Q: What does r2SCAN+U give for Er2CuB4O10 (P21/c)?
A: The mean Er Bader volume is 12.2 Å3, the mean Cu Bader volume is 8.9 Å3, the mean B Bader volume is 1.2 Å3 and the mean O Bader volume is 11.4 Å3.

Q: What does r2SCAN give for NaErP4O12 (P21/c)?
A: The mean Na Bader volume is 8.9 Å3, the mean Er Bader volume is 12.4 Å3, the mean P Bader volume is 2.8 Å3 and the mean O Bader volume is 15.6 Å3.